compound  space group  case  functional  remark  result
RbLuZnO3  Cmcm, no. 63  -  r2SCAN meta-GGA  -  splitting of the top two valence bands 0.00 eV
C10H20O6  P21, no. 4  -  r²SCAN+rVV10 shifted to the HSE06 gap  -  index of refraction at 5° to the a-axis for a wavelength of 589 nm 1.55; refractive index n along [010] at λ = 589 nm 1.56; refractive index at 589 nm nearly normal to the ab plane 1.57
C15H12BrNO2S  P-1  -  r²SCAN+rVV10  -  average volume per atom 10.5 A^3/atom
Hf3NiPd2Ga3  P-6, no. 174  -  r2SCAN meta-GGA  -  resistivity–mean free path product along the worst axis 350 ×10⁻¹⁶ Ω m²
La6ON5  C2/m, no. 12  -  r2SCAN meta-GGA  -  hyperbolic window width 0.00 eV; mean interband ε″ (800–2500 nm) 0.19
KTh2V3O12  C2/c, no. 15  -  r2SCAN meta-GGA  -  mean atoms-in-molecules (AIM) charge on K 0.90 e; mean atoms-in-molecules (AIM) charge on Th 2.89 e; mean atoms-in-molecules (AIM) charge on V 2.25 e; mean atoms-in-molecules (AIM) charge on O -1.12 e
Zr2Nb4Ga3C3  C2/c, no. 15  -  r2SCAN meta-GGA  -  n(Ga 4p) per atom summed over filled states 2.2; occupied Ga 4p band centre relative to EF -2.91 eV; n(C 2p) per atom summed over filled states 3.2; occupied C 2p band centre relative to EF -4.33 eV
Ba3LaSb2O9  P-3m1  -  r2SCAN meta-GGA  -  bulk modulus K 121 GPa
ScZr2Ru  P4mm, no. 99  -  r2SCAN meta-GGA  -  average volume per atom 20.4 A^3/atom
Nd2MoO4(SeO3)2  P-1, no. 2  -  r2SCAN meta-GGA  -  splitting of the top two valence bands 0.00 eV
Li2SrSnBr6  C2/c, no. 15  -  r²SCAN+rVV10  -  n(Sn 5s) per atom summed over filled states 1.9; normalized first moment of the occupied Sn 5s projected density of states about the VBM -4.73 eV; n(Sn 5p) per atom summed over filled states 1.4; n(Br 4p) per atom summed over filled states 5.6; normalized first moment of the occupied Br 4p projected density of states about the VBM -2.11 eV
Cr2TiO5  Cmcm, no. 63  -  r²SCAN+U  -  hydrostatic pressure coefficient of the energy gap 10.4 meV/GPa; theoretical ∂Eg/∂(ln V) -1.96 eV; theoretical dE_g^dir/d ln V -1.96 eV; normalized volume derivative of the magnetic moment, (V/M)(dM/dV) 0.17; bulk modulus −V(∂P/∂V) 189 GPa
CsK2Ho(PO4)2  P-3m1, no. 164  -  r2SCAN meta-GGA  4f levels left out  hydrostatic pressure coefficient of the energy gap 108 meV/GPa; theoretical ∂Eg/∂(ln V) -6.09 eV; theoretical dE_g^dir/d ln V -6.03 eV; bulk modulus −V(∂P/∂V) 56.4 GPa
Bi24V2O41  P222, no. 16  -  r²SCAN shifted to the HSE06 gap with spin–orbit coupling  -  long-wavelength refractive index 2.39; electronic dielectric constant 5.70; refractive index at 589 nm 2.52; static electronic birefringence 0.054; refractive-index anisotropy at 589 nm 0.085; photon energy hν at the 1 per micron onset of direct absorption 2.78 eV
Ba2Ru3O9  I23, no. 197  99Ru Mössbauer spectroscopy  r2SCAN meta-GGA  -  δ(Ru) relative to metallic Ru -0.04 mm/s; Ru quadrupole interaction eQV_zz 0.29 mm/s; Vzz(Ru) 3.80 ×10²¹ V/m²; asymmetry parameter of the electric field gradient at Ru 0.48
Cs3MnO4  Imm2, no. 44  -  HSE06 hybrid DFT  -  max abs(m) in Mn atomic spheres 1.58 μ_B
Ca3Ag3Zn2  Cmcm  -  r2SCAN meta-GGA  -  n(Ag 4d) per atom summed over filled states 9.9; occupied Ag 4d band centre relative to EF -5.13 eV; n(Zn 3d) per atom summed over filled states 10; occupied Zn 3d band centre relative to EF -7.49 eV
Zr2SiSb3  P-4m2, no. 115  -  r2SCAN meta-GGA  -  closest Si–Sb contact distance 2.77 angstrom; closest Zr–Sb contact distance 2.95 angstrom; closest Zr–Si contact distance 2.95 angstrom
AlBr3  P21/c  -  r²SCAN+rVV10  -  mean atoms-in-molecules (AIM) charge on Al 2.35 e; mean atoms-in-molecules (AIM) charge on Br -0.78 e
Ti4VN5  C2/m, no. 12  -  r2SCAN meta-GGA  -  C44 184 GPa; C55 196 GPa; C66 226 GPa; C15 -9.8 GPa; C25 -22.2 GPa; C35 36.3 GPa
K2Fe(TeO4)2·2H2O  P-1, no. 2  -  r²SCAN+U shifted to the HSE06 gap  -  theoretical absorption onset relative to the band gap 0.62 eV; photon energy hν at the 10 per micron onset of direct absorption 4.13 eV; absorption coefficient at 589 nm from direct transitions 0.65 per μm; photovoltaic efficiency limit of a 0.5 μm film from direct optical transitions 13.5 %
C9H12CuN2O7  P-1  -  r²SCAN+rVV10  -  splitting between the top valence band and the next same-spin band 0.00 eV; magnitude of the VBM offset between spin channels 0.04 eV
AgPSe3F6  C2/m, no. 12  -  r²SCAN+rVV10  -  mean atoms-in-molecules (AIM) charge on Ag 0.55 e; mean atoms-in-molecules (AIM) charge on P 3.99 e; mean atoms-in-molecules (AIM) charge on Se 0.14 e; mean atoms-in-molecules (AIM) charge on F -0.83 e
Ag5In2Cl12  C2/m, no. 12  -  r²SCAN+rVV10  -  n(Ag 4d) per atom summed over filled states 9.8; occupied Ag 4d band centre relative to EF -2.64 eV; n(In 5s) per atom summed over filled states 0.8; occupied In 5s band centre relative to EF -7.78 eV; n(In 5p) per atom summed over filled states 1.4; n(Cl 3p) per atom summed over filled states 5.5